Simulation summary

Within GGA-PBEsol, rhombohedral Ti₂Pt₂GeSi (R3m) is found to have an elastic Debye temperature of 349.1 K.
orthorhombic Co₄AlIn₂Ge (Pmmm) was studied in r²SCAN+rVV10, where its density of states within about 0.2 eV of the Fermi level equals 0.404 states/eV per atom, its spin polarisation near the Fermi level equals 4.10 % and its largest spin moment on one atom equals 0.884 μB.
Within HSE06, cubic Al₂RuCu (Fm3̄m) (same cell size and shape as Ti₂RuCu) is found to have a lowest optical phonon at the zone centre (negative if imaginary) of 111.5 cm⁻¹.
tetragonal Mg₄SeTe₃ (P4̄m2) was studied in r²SCAN (remark: doubtful: two programs disagree under PBEsol), where its volume equals 31.8 Å³/atom.
orthorhombic GaAlTe₂ (Pnma) was studied in PET-OMat-S (machine-learned potential), where its volume equals 31.0 Å³/atom.
Within r²SCAN, orthorhombic Hg₂SeS (Cmmm) is found to have a mean distance from Se to its 4 nearest neighbours of 2.680 Å.
Within HSE06, hexagonal GaP (P6̄m2) (remark: doubtful: it includes the strain energy of another functional's geometry) is found to have an energy relative to the zinc blende structure of 665.7 meV/atom.
Within GGA-PBEsol, InGa2B2As5 (R3m) (at 1.5 GPa) is found to have a lowest optical phonon at the zone centre (negative if imaginary) of 30.34 cm⁻¹.